Ti6CoAg (I4/mmm); r2SCAN; K_0: 131 GPa
La4Pd3Li (Pmm2); PET-OMAD-S (machine-learned potential); K_0: 51 GPa
Ti4AlGeC2 (P-6m2); r2SCAN; K_0: 155 GPa
Ba4Se3 (R-3m); HSE06; K_0: 27 GPa
MgTaBi (P4/nmm), in the MgHfBi lattice; PET-OMat-S (machine-learned potential); K_0: 49 GPa
Mg5Pd4Fe (P4/mmm); MACE-MPA-0 (machine-learned potential) (remark: doubtful: it relaxed to a cell whose proportions differ from the given one's by over 8%); K_0: 82 GPa
TiMo15 (Pm-3m); HSE06; K_0: 279 GPa
CoFe7 (Fm-3m); EAM (force field); K_0: 117 GPa
BaSrAl4Se4Te4 (C222); PET-MAD-S 1.6 (machine-learned potential); K_0: 27 GPa
WMn2AlB4 (Pmmm); HSE06 (remark: doubtful); K_0: 119 GPa
Nb3GaN (Cmcm); r2SCAN; K_0: 220 GPa
Al4PAsSb2 (Amm2), external pressure of 1 GPa; r2SCAN; K_0: 71 GPa
ScHfNi4Si2 (Amm2); SevenNet-0 (machine-learned potential); K_0: 151 GPa
NiAg6Al (P4/mmm); EAM (force field); K_0: 108 GPa
CaV2Se4 (C2/m); PET-OMat-S (machine-learned potential); K_0: 53 GPa
MgLaAu2Zn2 (C2/m); r2SCAN; K_0: 85 GPa
Ba3NaTa4Ir4 (I4mm); PET-MAD-S 1.6 (machine-learned potential); K_0: 50 GPa
Mn3Ga (Pm-3m); r2SCAN (remark: doubtful: the cell is unstable against strain in DFT); K_0: 107 GPa
FeNiAu2 (P4mm); PET-OMat-S (machine-learned potential); K_0: 145 GPa
Cr5Fe3 (Cmmm); LDA (remark: doubtful); K_0: 307 GPa
Hf2MnSe3S3 (Cm); rVV10; K_0: 36 GPa
Re2IrNi3Ga2 (P-4m2); LDA; K_0: 276 GPa
Mg5Ir6Al (Immm); PBEsol; K_0: 167 GPa
Ga2Al2NP3 (P3m1); PET-OMat-S (machine-learned potential); K_0: 89 GPa